Crystal	Symmetry	System	Theory	Result
KVCl6 (potassium vanadium chloride)	No. 216	-	r2SCAN+rVV10	computed widest gap near the Fermi level 0.856 eV; computed gap between filled and empty levels 0.856 eV
PdNi2Al3 intermetallic	No. 123	(101)-oriented surface, film thickness 8.3 Å	MACE-MPA-0 (machine-learned potential)	surface energy 1.90 J/m2